First-principles data

hafnon (hafnium(IV) silicate), (P_Si–P_Si) defect complex, charge +1, spin 1/2, about C1 symmetry, nucleus: O with 1 P at 1.60 Å and 2 Hf at 2.23 to 2.29 Å, 1.6 Å from the atom with the most spin
functional: r2SCAN on HSE06 geometries
remark: this charge is never the stable one; in a test radical the isotropic part was over 25% off the all-electron value
¹⁷O hyperfine coupling (A_xx + A_yy + A_zz)/3: -22.4 MHz
A_dip(¹⁷O) (A∥ = A_iso + 2A_dip): -4.38 MHz

ferroelectric orthorhombic hafnium dioxide, (Ti_Hf–Si_Hf) defect complex, charge -3, spin 3/2, about C1 symmetry, nucleus: O with 1 Si at 1.68 Å and 2 Hf at 2.17 to 2.22 Å, 3.65 Å from the atom with the most spin
functional: DFT-HSE06
remark: a state with opposed spins is lower; the ground state is unsure; the electron may be partly the host's own
¹⁷O hyperfine coupling (A_xx + A_yy + A_zz)/3: -23.2 MHz
A_dip(¹⁷O) (A∥ = A_iso + 2A_dip): -3.41 MHz
site spin magnetisation (Voronoi-cell integration): 0.066 electrons
integrated s spin density inside the atomic PAW sphere: 0.008 electrons
p-orbital spin population in the atom's PAW sphere: 0.046 electrons

monoclinic zirconium oxide, (Ti_Zr–La_Zr) defect complex, charge -2, spin 1/2, about C1 symmetry, nucleus: O with 3 Zr at 2.14 to 2.25 Å and 1 Ti at 2.17 Å, 2.17 Å from the atom with the most spin
functional: DD-PBE0 on HSE06 geometries
¹⁷O hyperfine coupling (A_xx + A_yy + A_zz)/3: 2.35 MHz
A_dip(¹⁷O) (A∥ = A_iso + 2A_dip): -2.30 MHz
C_Q(¹⁷O): -0.52 MHz
site spin magnetisation (Voronoi-cell integration): 0.020 electrons

alpha-aluminium oxide (No. 167), (Zr_Al–N_O) defect complex, charge -1, spin 1/2, about C1 symmetry, nucleus: O with 3 Al at 1.81 to 2.04 Å and 1 Zr at 2.22 Å, 2.22 Å from the atom with the most spin
functional: DD-PBE0 on HSE06 geometries
¹⁷O hyperfine coupling (A_xx + A_yy + A_zz)/3: -8.75 MHz
A_dip(¹⁷O) (A∥ = A_iso + 2A_dip): -3.68 MHz
site spin magnetisation (Voronoi-cell integration): 0.041 electrons

C-type yttrium(III) oxide, (F_O–F_O) defect complex, charge +1, spin 1/2, about C1 symmetry, nucleus: O with 4 Y at 2.19 to 2.33 Å, 2.19 Å from the atom with the most spin
functional: PBEsol on HSE06 geometries
remark: this charge is never the stable one
¹⁷O hyperfine coupling (A_xx + A_yy + A_zz)/3: -13.9 MHz
A_dip(¹⁷O) (A∥ = A_iso + 2A_dip): -1.71 MHz
C_Q(¹⁷O): -0.80 MHz
site spin magnetisation (Voronoi-cell integration): 0.044 electrons

indium gallium zinc oxide (No. 10), point defect W_In, Ga and Zn ordered in rows, charge +1, spin 1, on the In site with 6 O at a mean 2.19 Å, about C2h symmetry, nucleus: O with 1 W at 2.02 Å, 1 Zn at 2.04 Å and 2 In at 2.19 to 2.25 Å, 2.02 Å from the atom with the most spin, mean of 4 alike
functional: DD-PBE0 on HSE06 geometries
remark: sensitive to the k-mesh
¹⁷O hyperfine coupling (A_xx + A_yy + A_zz)/3: -0.85 MHz
A_dip(¹⁷O) (A∥ = A_iso + 2A_dip): -2.71 MHz
C_Q(¹⁷O): 0.66 MHz
site spin magnetisation (Voronoi-cell integration): 0.049 electrons

tetragonal strontium titanium oxide (No. 140), point defect Os_Ti, charge 0, spin 1, about C1 symmetry, nucleus: O with 1 Ti at 1.89 Å, 1 Os at 2.00 Å and 3 Sr at 2.74 to 2.80 Å, 2.0 Å from the atom with the most spin
functional: DFT-HSE06
remark: some of the distortion may be the host's own
¹⁷O hyperfine coupling (A_xx + A_yy + A_zz)/3: 0.37 MHz
A_dip(¹⁷O) (A∥ = A_iso + 2A_dip): -2.55 MHz
C_Q(¹⁷O): -3.61 MHz
η_Q: 0.16
site spin magnetisation (Voronoi-cell integration): 0.043 electrons
p-orbital spin population in the atom's PAW sphere: 0.020 electrons

hafnium zirconate (No. 7), (Ti_Hf–Al_Hf) defect complex, polar orthorhombic phase, Hf and Zr in alternate (001) planes, charge 0, spin 1/2, about C1 symmetry, nucleus: O with 1 Al at 1.87 Å, 1 Zr at 2.25 Å and 1 Ti at 2.71 Å, with the most spin
functional: DD-PBE0 on HSE06 geometries
remark: a lower, rearranged state exists
¹⁷O hyperfine coupling (A_xx + A_yy + A_zz)/3: -43.6 MHz
A_dip(¹⁷O) (A∥ = A_iso + 2A_dip): -111 MHz
C_Q(¹⁷O): -11.7 MHz
site spin magnetisation (Voronoi-cell integration): 0.716 electrons